First-principles data

PET-OMat-S (machine-learned potential) run on Fe3Ni2 [I4/mmm] finished: heat of formation = -0.03 eV/atom
PBEsol run on NaLiCr2F8 [Immm], chromium-site cobalt, substitution level 1/6 finished: substitution energy = 3.18 eV
PBEsol run on GaAlS3 [Cm], (010) surface, 3.6 Å film finished: conduction band minimum below the vacuum level = 4.20 eV
MS2 run on NbWSSe3 [P3m1], neutral niobium antisite on the tungsten site, 24-atom simulation cell (remark: doubtful) finished: D(E) averaged from about 0.4 eV below to about 0.4 eV above EF = 0.523 states/eV per atom
PBEsol run on Zr5Al2C3 [R-3m], Sn substituting for Al, 16.7% Sn finished: unit cell dimension a = 3.308 Å, c lattice constant = 51.48 Å, average distance from the impurity site to the 12 nearest atoms = 3.186 Å, relative change in mean atomic volume = 0.412 %
PBE run on In4AlP4Sb(010) surface [Cm], 4.2 Å thick finished: surface energy σ = 0.43 J m⁻²
LDA run on InAl3As4 [Cm], (010) surface, 4.1 Å film finished: ionization potential (IP) = 5.56 eV
PBEsol run on TiZrSnS6, nanosheet finished: average nearest-neighbor distance = 2.458 Å, height difference Δz between the highest and lowest atoms = 3.132 Å, unit cell dimension a = 3.551 Å, unit cell dimension b = 18.61 Å, average distance d_avg from Sn to the 6 nearest atoms = 2.563 Å, average distance d_avg from Zr to the 6 nearest atoms = 2.546 Å